Computed values

Ba₃Sc₂Te₂O₁₂ [P4₂/mcm] was studied in HSE06, where its theoretical E_gap equals 4.59 eV.
AsTeS₂ [P1] was studied in G0W0 with spin-orbit coupling, where its theoretical E_gap equals 1.79 eV.
CaCu₄Sn [F4̄3m] was studied in PBEsol, where its theoretical E_gap equals 0.00 eV.
Within r2SCAN, Ni3Pt2Ga10 [R-3m] is found to have a theoretical E_gap of 0.00 eV.
layered LiNbO₂ was studied in G0W0 with spin-orbit coupling, where its theoretical E_gap equals 2.38 eV.
Within HSE06, Ag₃Al₂V₃O₁₂ [Ia3̄d] is found to have a theoretical E_gap of 3.46 eV.
Within G0W0 with spin-orbit coupling, Rb₂HgCd₂Te₄ [I222] is found to have a theoretical E_gap of 2.17 eV.
Within HSE06, La12BiMg3Al5Se27 [P1] is found to have a theoretical E_gap of 2.16 eV.